| compound | space group | case | method | remark | substitution energy [eV] |
|---|---|---|---|---|---|
| rhombohedral C₂ScTa | R3̄m, No. 166 | point defect B_C, 1 in 14 | MACE-MPA-0 (machine-learned potential) | - | 1.2 |
| orthorhombic O₅SnW | Pmc2₁, No. 26 | point defect Nb_Sn, 1 in 4 | DFT (PBE) | doubtful: it includes the strain energy of another functional's geometry | -4.7 |